{"compound": "Tl2AgBr3Cl", "space_group": "Amm2", "method": "r²SCAN+rVV10", "hole effective mass along the a axis [mₑ]": 0.44, "hole effective mass along the c axis [mₑ]": 0.51, "mh* (∥ b) [mₑ]": 0.77}
{"compound": "SmPaSe4", "space_group": "C2/m", "method": "r²SCAN+rVV10", "mh* (2° from c*) [mₑ]": 0.39, "mh* (∥ b) [mₑ]": 0.58, "hole effective mass at 2° from the a axis [mₑ]": 1.6}
{"compound": "K2Zn4Mn2Si4O15", "space_group": "Imm2", "method": "r²SCAN+U", "mh* (∥ b) [mₑ]": 8.0, "hole effective mass along the a axis [mₑ]": 25}
{"compound": "CuScSnTe3", "space_group": "P2_1/m", "method": "r²SCAN+rVV10", "mh* (∥ b) [mₑ]": 0.25, "hole effective mass at 16° from the a axis [mₑ]": 0.96, "mh* (16° from c*) [mₑ]": 1.2}
{"compound": "Na2BeS2", "space_group": "Ibam", "method": "r²SCAN", "hole effective mass along the c axis [mₑ]": 1.3, "hole effective mass along the a axis [mₑ]": 3.1, "mh* (∥ b) [mₑ]": 27}
{"compound": "La4O4SeS2", "space_group": "Amm2", "method": "r²SCAN", "mh* (∥ b) [mₑ]": 0.61, "hole effective mass along the a axis [mₑ]": 2.0, "hole effective mass along the c axis [mₑ]": 3.6}
{"compound": "LaSF", "space_group": "P6_3/mmc", "method": "r²SCAN", "hole effective mass in the ab plane [mₑ]": 1.8, "hole effective mass along the c axis [mₑ]": 1.0}
{"compound": "C13H14OS", "space_group": "P-1", "method": "r²SCAN+rVV10", "hole effective mass at 16° from the normal to the ac plane [mₑ]": 9.2, "hole mass along an axis tilted 4° from [10−1] [mₑ]": 9.9, "hole mass along an axis tilted 8° from [111] [mₑ]": 42}